Simulation summary

1. Y6Te3SeS2 (C2/m): r²SCAN+rVV10 mean Bader basin volume (Y) 16.5 Å³, mean Bader basin volume (Te) 39.2 Å³, mean Bader basin volume (Se) 31.0 Å³, mean Bader basin volume (S) 27.9 Å³
2. Pd6Fe2Ti (Fmmm): DFT-r2SCAN mean Bader basin volume (Ti) 9.1 Å³, mean Bader basin volume (Fe) 10.7 Å³, mean Bader basin volume (Pd) 16.9 Å³